Computed values

Calculations on a (101̄0)-oriented film of Y₆GaAs₂ (yttrium gallium arsenide) (about 14 Å thick (on the ordered crystal's own axes), with Lu for the outermost Y) with r2SCAN meta-GGA yield an average DOS within approximately ±0.2 eV of the Fermi level of 1.058 states/eV per atom.
With MS-PBEl, we obtain for a (100)-oriented surface of Ta₂Au intermetallic (space group #69) (9.1 Å film) an average DOS within approximately ±0.2 eV of the Fermi level of 0.960 states/eV per atom.
Calculations on the (11-20) surface of Fe3Co5 (space group P3m1) (4.9 Å film) with GGA-PBEsol (remark: doubtful: the cells may differ in a second way, such as a distortion that only some of them made, so their differences needn't come from the stated change) yield an average DOS within approximately ±0.2 eV of the Fermi level of 1.050 states/eV per atom, a spin polarisation of the electronic states near the Fermi level of -69.22 % and a maximum local spin moment of 2.922 μ_B.
With HSE06 hybrid DFT, we obtain for a (100)-oriented surface of Au₅Ag₂Cu intermetallic (space group #139) (8.0 Å film) an average DOS within approximately ±0.2 eV of the Fermi level of 0.248 states/eV per atom.
Calculations on a (001)-oriented surface of LaRhSi (lanthanum rhodium silicide) (space group #198) (12.7 Å film) with r2SCAN+D3(BJ)+SOC yield an average DOS within approximately ±0.2 eV of the Fermi level of 0.554 states/eV per atom.
Calculations on the (100) surface of SrIr2Si2 (space group I4/mmm) (12.3 Å film) with TASK yield an average DOS within approximately ±0.2 eV of the Fermi level of 0.417 states/eV per atom.
With r2SCAN+rVV10, we obtain for AgIn₈ intermetallic (space group #139) an average DOS within approximately ±0.2 eV of the Fermi level of 0.420 states/eV per atom.
With HSE06 hybrid DFT, we obtain for the (010) surface of La2RuFeSi4 (space group Amm2) (10.5 Å film) an average DOS within approximately ±0.2 eV of the Fermi level of 0.302 states/eV per atom, a spin polarisation of the electronic states near the Fermi level of 7.75 % and a maximum local spin moment of 2.552 μ_B.
Calculations on MgV₂Rh₃ intermetallic (space group #123) with GGA-PBEsol yield an average DOS within approximately ±0.2 eV of the Fermi level of 1.120 states/eV per atom.
Calculations on a (100)-oriented surface of NbMo intermetallic (space group #129) (4.5 Å film) with WC yield an average DOS within approximately ±0.2 eV of the Fermi level of 1.099 states/eV per atom.
Calculations on a (0001)-oriented surface of Mo₂Cr intermetallic (space group #164) (10.6 Å film) with SOGGA yield an average DOS within approximately ±0.2 eV of the Fermi level of 0.753 states/eV per atom.
Calculations on a (110)-oriented surface of LiMgPtSb (lithium magnesium platinum antimonide) (space group #216) (9.1 Å film) with GGA-PBEsol yield an average DOS within approximately ±0.2 eV of the Fermi level of 0.150 states/eV per atom.
Calculations on the (11-20) surface of SrGa5 (space group P6/mmm) (11.4 Å film) with r2SCAN+SOC (remark: doubtful) yield an average DOS within approximately ±0.2 eV of the Fermi level of 0.447 states/eV per atom.
With r2SCAN meta-GGA, we obtain for La₃IrAu intermetallic (space group #63) an average DOS within approximately ±0.2 eV of the Fermi level of 0.803 states/eV per atom.
With HSE06 hybrid DFT, we obtain for a (101̄0)-oriented film of MnNi₅ intermetallic (about 7 Å thick ({11-20} on the underlying hexagonal axes), with Co for the outermost Ni) an average DOS within approximately ±0.2 eV of the Fermi level of 0.275 states/eV per atom, a spin polarisation of the electronic states near the Fermi level of -24.85 % and a maximum local spin moment of 3.818 μ_B.
Calculations on a (110)-oriented surface of TaWGe₂Si₂ (space group #123) (6.9 Å film) with HSE12s+SOC yield an average DOS within approximately ±0.2 eV of the Fermi level of 0.575 states/eV per atom.
With GGA-PBEsol, we obtain for a (101̄0)-oriented surface of RuRh₂Ga₃ intermetallic (space group #164) (7.3 Å film) an average DOS within approximately ±0.2 eV of the Fermi level of 0.553 states/eV per atom.
Calculations on a (101̄0)-oriented surface of La₂Ir intermetallic (space group #164) (7.3 Å film) with HSE06 hybrid DFT yield an average DOS within approximately ±0.2 eV of the Fermi level of 1.073 states/eV per atom.
Calculations on the (100) surface of Mn3Fe4 (space group I4mm) (4.9 Å film) with r2SCAN meta-GGA yield an average DOS within approximately ±0.2 eV of the Fermi level of 1.031 states/eV per atom, a spin polarisation of the electronic states near the Fermi level of -14.38 % and a maximum local spin moment of 3.607 μ_B.
Calculations on a freestanding sheet of ScIn₂Se₄ (scandium indium selenide) (space group #166) (2 layers) with HSE06+D3(BJ) yield an average DOS within approximately ±0.2 eV of the Fermi level of 0.436 states/eV per atom.
Calculations on a (001) film of Ca3InGa (about 8 Å thick ({110} on the underlying tetragonal axes)) with GGA-PBEsol yield an average DOS within approximately ±0.2 eV of the Fermi level of 0.805 states/eV per atom.
With GGA-PBEsol, we obtain for the (11-20) surface of MgAu2ZnAl (space group P3m1) (8.9 Å film) (remark: doubtful) an average DOS within approximately ±0.2 eV of the Fermi level of 0.286 states/eV per atom.
With GGA-PBEsol, we obtain for a (100)-oriented surface of PtZn₃ intermetallic (space group #139) (3.8 Å film) (remark: doubtful) an average DOS within approximately ±0.2 eV of the Fermi level of 0.424 states/eV per atom.
Calculations on the (110) surface of BaHg2 (space group Imma) (4.3 Å film) with GGA-PBEsol (remark: doubtful) yield an average DOS within approximately ±0.2 eV of the Fermi level of 0.565 states/eV per atom.
With N12, we obtain for a (112̄0)-oriented film of Hf₄InC₂Sb (about 8 Å thick (on the ordered crystal's own axes), with Bi for the outermost Sb) an average DOS within approximately ±0.2 eV of the Fermi level of 0.542 states/eV per atom.
With GGA-PBEsol, we obtain for the (110) surface of Ag9Cu (space group P4/m) (4.5 Å film) (remark: doubtful: the k-mesh, or the interpolation on it, may be too coarse) an average DOS within approximately ±0.2 eV of the Fermi level of 0.243 states/eV per atom.
Calculations on a (101)-oriented surface of Zr₅AlPb₂ intermetallic (space group #140) (12.3 Å film) with GGA-PBEsol yield an average DOS within approximately ±0.2 eV of the Fermi level of 1.060 states/eV per atom.
Calculations on a (100)-oriented surface of SrLa₄Te₅ (strontium lanthanum telluride) (space group #139) (9.1 Å film) with HSEsol yield an average DOS within approximately ±0.2 eV of the Fermi level of 0.525 states/eV per atom.
With HSE06 hybrid DFT, we obtain for BaCaZn₂Sn₂ intermetallic (space group #164) an average DOS within approximately ±0.2 eV of the Fermi level of 0.126 states/eV per atom.
With GGA-PBEsol, we obtain for a (010)-oriented surface of Pt₅AgZn₆ intermetallic (space group #65) (12.0 Å film) an average DOS within approximately ±0.2 eV of the Fermi level of 0.357 states/eV per atom.
Calculations on a (010)-oriented surface of ZrNiGe (zirconium nickel germanide) (space group #62) (7.7 Å film) with r2SCAN meta-GGA yield an average DOS within approximately ±0.2 eV of the Fermi level of 0.765 states/eV per atom.
With DFT-LDA, we obtain for a (100)-oriented surface of SrCrNiP₂ (strontium chromium nickel phosphide) (space group #119) (3.8 Å film) an average DOS within approximately ±0.2 eV of the Fermi level of 0.547 states/eV per atom, a spin polarisation of the electronic states near the Fermi level of 57.58 % and a maximum local spin moment of 2.508 μ_B.